DFT results

crystal; space group; functional; remark; Pugh's ratio B/G; longitudinal acoustic velocity [km s⁻¹]; shear wave velocity [km s⁻¹]; average sound velocity [km s⁻¹]; θ_Debye [K]; minimum lattice thermal conductivity [W/m·K]
monoclinic Ba2Mg3Pd2 intermetallic; C2/m, no. 12; r2SCAN; metallic, and in good metals electrons carry most of the heat; 2.06; 3.48; 1.89; 2.11; 208; 0.44
monoclinic platinum palladium germanide Pt2PdGe; C2/m, no. 12; r2SCAN; metallic, and in good metals electrons carry most of the heat; 3.80; 4.04; 1.78; 2.01; 242; 0.69